{"formula": "Zr3Y (0001)", "sg": "P6_3/mmc", "case": "5.2 Å thick", "xc": "mBEEF", "remark": "doubtful: it includes the strain energy of another functional's geometry", "E_surf [J m⁻²]": 1.22}
{"formula": "InPd3 (0001)", "sg": "P6_3/mmc", "case": "15.9 Å thick", "xc": "r²SCAN", "E_surf [J m⁻²]": 1.31}